{"formula": "Ca₂SnS₄", "sg": "I-42m", "xc": "TASK", "theoretical direct–fundamental bandgap difference (TASK) [eV]": 0.16}